Calculated properties

polar orthorhombic (Pca21) ZrO2 with Al on 6.25% of the cation sites, compensating vacancies on 1.56% of the O sites and uncompensated vacancies on 3.12% of the O sites, stress-free, one quasi-random Zr30Al2O61 cell | HSE (remark: not checked against measurements) | mean strain-clamped static permittivity, electronic plus ionic: 25.0 | average ion-clamped dielectric constant ε∞: 4.94 | static dielectric constant along the long a axis at fixed strain: 20.8 | static dielectric tensor component ε22 at constant strain: 26.8 | static dielectric constant parallel to the polarization axis c at constant strain: 27.5